Calculated properties

| compound | space group | system | functional | remark | defect formation enthalpy ΔH_f [eV] |
|---|---|---|---|---|---|
| GaAl6P3As4 | P-1 | neutral As vacancy (next to 4 Al and 2 Ga), 28-atom cell, from the pure elements | rSCAN | doubtful: it includes the strain energy of another functional's geometry | 0.4 |
| CdYb2S4 | I4_1/amd, tetragonal | neutral S vacancy (VS), relative to the pure elements, supercell of 28 atoms | SCAN+rVV10 | doubtful: it includes the strain energy of another functional's geometry | 5.8 |